Compound, Space group, Case, Method, Remark, Result
indium(III) phosphide, "F-43m, No. 216", "As_In at the ISF on the (111) plane, in the q = 0 charge state", PBEsol on rescaled r2SCAN geometries (VASP), not checked against measurements, "segregation energy (on the site nearest the fault plane, negative if bound) -0.074 eV"
m-hafnium dioxide, -, "N_O–Al_Hf complex, lowest-energy structure taken separately for each charge", HSE, the pair may not be bound; its two charges lie on unlike sites or axes; not checked against measurements, transition level above valence band (+2/-2) 2.42 eV; pressure coefficient of the transition level's height above the valence band (+2/-2) 0 meV/GPa; pressure coefficient of the transition level's depth below the conduction band (+2/-2) 0 meV/GPa
"missing oxygen atom in amorphous In-Ga-Zn oxide with In, Ga and Zn in the atomic ratio 4:2:3", -, "simulation cell of 168 atoms, sample ID 1, Fermi level at the conduction band bottom, energies vs. ½O2", HSE, a learned potential made the glass; not checked against measurements; corrected for the glass's own relaxation, formation energy at the most stable site (charge +2) 1.91 eV
amorphous-phase InGaZnO4, -, "O atom (bonded to 2 In and 1 Ga; 3.65 Å from the defect) at interstitial H (charge +1; as a hydroxyl; nearest metals Zn at 2.2 Å, Ga at 2.3 Å, In at 2.4 Å, In at 2.6 Å and Zn at 2.7 Å)", LAK on r2SCAN geometries, "such values missed their lab check; a learned potential made the glass; the sign means little, as η is near 1", quadrupole coupling C_Q of ¹⁷O -4.12 MHz
amorphous SiO2 with 4.1 OH per nm², -, "reaction OH* + Si(nBu)(OH)3 → C4H11O3Si* + H2O (Si(nBu)(OH)3 = butyltrihydroxysilane), 1.45 nm² cell", ωB97M-V//r2SCAN+rVV10, r2SCAN+rVV10 missed its lab check on barriers; one patch of a glass that a learned potential made; the adsorbed and transition states count from slightly different forms of the surface; the reference surface relaxed to a lower form; the slab has a lower form, activation barrier (from the adsorbed state) 1.53 eV
CH3OH(ads) → CH3O(ads) + H(ads) on Mo(110) at a CH2CHCH2 precoverage of 2.7 nm⁻², -, A = 1.12 nm², rev-vdW-DF2, -, O-H distance in the transition state (breaking bond) 1.16 Å; magnitude of the transition state's imaginary frequency (rigid slab) 805 cm-1; net Bader charge on the adsorbate in the transition state -0.36 e; zero-point correction to the forward barrier -0.18 eV
gas-phase reaction SiMe(OMe)3 + H2O → SiMe(OH)(OMe)2 + MeOH, -, -, r2SCAN-D4//PBE0-D3(BJ), not checked against measurements; the barrier from the reactants' complex may be much higher, "activation enthalpy at 298 K (one step, from separated reactants) 83.1 kJ/mol"
polar orthorhombic (Pca21) HfO2 with Bi on 12.5% of the cation sites and compensating vacancies on 3.12% of the O sites, -, "stress-free, one quasi-random Hf28Bi4O62 cell", LDA, not checked against measurements, mean optical permittivity 5.39